Computed values

| formula | case | method | shortest Nb-O distance (center to ligand) [Å] | longest Nb-O distance (center to ligand) [Å] | smallest O-Nb-O angle [degrees] | largest O-Nb-O angle [degrees] |
|---|---|---|---|---|---|---|
| gaseous NbO2(OH) | name: hydroxodioxoniobium | ωB97X-D3(BJ) | 1.709 | 1.929 | 109 | 117 |